Simulation summary

* amorphous SiO2 with 4.1 OH per nm², tricarbonyl(2,3-dimethylbutadiene)ruthenium adsorbed on a full inhibitor layer of trimethoxy(propyl)silane (bound by Si(nPr)(OMe)3 + H* → SiC5H13O2* + CH4O; 2.8 per nm²), less one molecule per cell,, 1.45 nm² cell, gas at 10 Pa: transition-state theory on HSE06-D3(BJ)//r²SCAN+rVV10 (remark: not checked against measurements; one patch of a glass that a learned potential made; the slab has a lower form; with estimated vibrations) log10 of the equilibrium fractional coverage of the molecular (non-dissociated) precursor state at 250 °C, ignoring its reactions -6.5
* amorphous Al2O3 with 7.2 OH per nm², MoCl5 adsorbed on a full inhibitor layer of 1-octanethiol (bound by OctSH + OH* → C8H17S* + H2O; 4.5 per nm²), 1.11 nm² cell, gas at 10 Pa: transition-state theory on optB88-vdW//r²SCAN+rVV10 (remark: not checked against measurements; one patch of a glass that a learned potential made; the slab has a lower form; with estimated vibrations) log10 of the equilibrium fractional coverage of the molecular (non-dissociated) precursor state at 400 °C, ignoring its reactions -8.4